First-principles data

LiCaP (P$\bar{6}$2m, No. 189) (under biaxial strain of -1% in the (0001) plane) was studied in HSE06@PBE, where its computed bandgap energy equals 2.30 eV.

Within DFT-PBEsol, Mn$_2$CoPd (P4/mmm, No. 123) (-2% [001] uniaxial strain) is found to have a computed bandgap energy of 0.00 eV.